formula & symmetry & case & method & remark & surface energy [J/m²] \\
\hline
Mo$_{2}$MnB$_{2}$(210) surface & P4/mbm, #127 & - & r²SCAN & - & 3.23 \\
VMoC(0001) surface & P3m1, #156 & - & PBEsol & - & 2.81 \\
La$_{2}$C(0001) surface & R$\bar{3}$m, #166 & - & PBEsol & - & 0.44 \\
Nb$_{2}$W$_{3}$(107) surface & I4/mmm, #139 & - & r²SCAN & - & 3.24 \\
SrHgSiSe4 (100) surface & Ama2 & - & r2SCAN+rVV10 & - & 0.54 \\
LiTaO2 & P63/mmc & (0001) surface & r²SCAN & - & 1.14 \\
Cu16Hg8AuSi7Te24S8 & P1 & (10-1) surface & r2SCAN+rVV10 & - & 0.49 \\
MoMn$_{3}$B$_{4}$(100) surface & Pm, #6 & - & r²SCAN & - & 2.86 \\
Sr2Sb2O7 & Imma & (110) surface & r2SCAN+rVV10 & may be polar & 1.62 \\
YTiNbO$_{6}$(011) surface & P2$_{1}$/c, #14 & - & r²SCAN & - & 1.18 \\
Nb$_{8}$Rh(02$\bar{2}$1) surface & R$\bar{3}$, #148 & - & r²SCAN & - & 2.60 \\
Hf$_{2}$Ti$_{3}$Si$_{4}$(11$\bar{3}$) surface & P2$_{1}$/c, #14 & - & r²SCAN & - & 2.28 \\